{"formula": "HfMoN2", "sg": "P-6", "case": "+3% uniaxial strain along [0001], other dimensions held", "xc": "DFT (PBE)", "density of states N(E) averaged over approximately EF ± 0.4 eV [states/eV per atom]": 0.209, "elastic strain energy [meV/atom]": 16.82, "uniaxial stress (+ tensile, − compressive) [GPa]": 14.77}
{"formula": "TaNbCN", "sg": "#156", "xc": "PET-OMat-S (machine-learned potential)", "cell volume per atom [Å³ per atom]": 11}